Computed values

Compound & Space group & Method & Formation energy from the elements [eV/atom] \\
\hline
Pb3 S5 Zn2 & R-3m & PET-OMAD-S (machine-learned potential) & -0.51 \\